Calculated properties

tBuNH2 adsorbed on bare Co(0001), non-dissociative adsorption, θ = 1.19 nm⁻² by vdW-DF2 -> shortest bond from adsorbate N to surface Co 2.25 Å